The (0 0 1) face of tetragonal niobium nitride (Nb4N5) (space group I-4m2) (slab: large) was studied in RPBE, where its adsorption energy of CO by RPBE equals -0.09 eV.
Within RPBE, the (100) surface of Zr3NbN4 (space group Cmmm) is found to have an adsorption energy of CO by RPBE of -1.07 eV.
the monoclinic Cr-Ir-Au compound Cr3Ir2Au2 (0 0 1) surface (space group P2/m) was studied in RPBE, where its adsorption energy of CO by RPBE equals -1.08 eV.
Within RPBE, the (0 0 1) face of tetragonal titanium platinum silicide (TiPt5Si) (space group I4/mmm) is found to have an adsorption energy of CO by RPBE of -0.90 eV.
Within RPBE, the (001) surface of PbPr3Mn4O12 (space group Pm) is found to have an adsorption energy of CO by RPBE of -0.04 eV.
The (011) surface of K2Ag3Au7 (space group Imm2) was studied in RPBE (remark: relaxed again to a volume 8% larger than its try's), where its adsorption energy of CO by RPBE equals -0.36 eV.
The (0001) face of rhombohedral tin antimonide (Sn5Sb6) (space group R-3m) was studied in RPBE, where its adsorption energy of CO by RPBE equals -0.01 eV, its adsorption energy of COOH by RPBE equals -0.13 eV and its adsorption energy of CO less that of COOH by RPBE equals 0.12 eV.
Within RPBE, the monoclinic Mg3Rh2Cu2CdSb4 (1 0 0) surface (space group Pm) is found to have an adsorption energy of CO by RPBE of -1.25 eV.
The (0001) surface of LiSc2Te4 (space group R-3m) was studied in RPBE, where its adsorption energy of CO by RPBE equals -0.01 eV, its adsorption energy of COOH by RPBE equals 0.13 eV and its adsorption energy of CO less that of COOH by RPBE equals -0.15 eV.